Computed values

rutile SnO₂ in P4₂/mnm, substitutional Ru impurity at the Sn site, in its lowest form at each charge by DFT-HSE06 (remark: the supercell may bias an open shell's anisotropy; not checked against measurements) -> strain derivative of the formation energy in charge state 0 under tensile biaxial strain in the (001) plane 88 meV/%, ∂E_form/∂ε for [100] uniaxial loading with free lateral relaxation, tensile strain positive, charge 0 18 meV/%
β-Ga₂O₃, pair made of a substitutional C impurity at the O site and a substitutional C impurity at the O site, in its lowest form at each charge by DD-r²SCAN (remark: the supercell may bias an open shell's anisotropy; not checked against measurements) -> strain derivative of the defect formation energy, dE_f/dε, for biaxial tension in the (001) plane, q = +1, EF at the VBM -50 meV/%, dE^f/dε under [100] uniaxial tension, charge state +1, EF = EV 42 meV/%
HfZrO₄ in Pc, substitutional Mn impurity at the Hf site, an ordered alloy, in its lowest form at each charge by DD-r²SCAN (remark: the supercell may bias an open shell's anisotropy; not checked against measurements) -> strain derivative of the formation energy in charge state 0 under tensile biaxial strain in the (001) plane 65 meV/%, ∂E_form/∂ε for [100] uniaxial loading with free lateral relaxation, tensile strain positive, charge 0 -16 meV/%
monoclinic HfO₂, substitutional Re impurity at the Hf site, in its lowest form at each charge by DFT-HSE06 (remark: the supercell may bias an open shell's anisotropy; not checked against measurements) -> strain derivative of the formation energy in charge state 0 under tensile biaxial strain in the (001) plane 71 meV/%, ∂E_form/∂ε for [100] uniaxial loading with free lateral relaxation, tensile strain positive, charge 0 -4 meV/%